Computed values

At the r²SCAN+U level, BiMn(BO3)2 (space group P-1) (T/K = 300) shows a frequency at 50% cumulative lattice thermal conductivity for 100 nm grains of 80 1/cm and a frequency at 90% cumulative lattice thermal conductivity for 100 nm grains of 324 1/cm. According to r²SCAN+U, NiPdGaF6 (space group C2/c) (T/K = 600) has a frequency at 50% cumulative lattice thermal conductivity for 100 nm grains of 53 1/cm and a frequency at 90% cumulative lattice thermal conductivity for 100 nm grains of 200 1/cm. At the r2SCAN level, MnGa2S4 (manganese thiogallate) (space group P-42m) (T/K = 600) shows a frequency at 50% cumulative lattice thermal conductivity for 100 nm grains of 63 1/cm and a frequency at 90% cumulative lattice thermal conductivity for 100 nm grains of 117 1/cm. According to r²SCAN+U, NiPtO3 (space group R-3) (T/K = 600) has a frequency at 50% cumulative lattice thermal conductivity for 100 nm grains of 90 1/cm and a frequency at 90% cumulative lattice thermal conductivity for 100 nm grains of 185 1/cm. At the r²SCAN+U level, double perovskite Ca2NiWO6 (T/K = 600) shows a frequency at 50% cumulative lattice thermal conductivity for 100 nm grains of 78 1/cm and a frequency at 90% cumulative lattice thermal conductivity for 100 nm grains of 277 1/cm. According to r2SCAN, EuIr2P2 (space group P3_221) (T/K = 300) has a frequency at 50% cumulative lattice thermal conductivity for 100 nm grains of 58 1/cm and a frequency at 90% cumulative lattice thermal conductivity for 100 nm grains of 116 1/cm. At the r2SCAN level, ZrSnO4 (space group C2/c) (T/K = 600) shows a frequency at 50% cumulative lattice thermal conductivity for 100 nm grains of 95 1/cm and a frequency at 90% cumulative lattice thermal conductivity for 100 nm grains of 384 1/cm. According to r2SCAN, Sm2Ta2O7Cl2 (space group C2/m) (at 300 K) has a frequency at 50% cumulative lattice thermal conductivity for 100 nm grains of 83 1/cm and a frequency at 90% cumulative lattice thermal conductivity for 100 nm grains of 289 1/cm.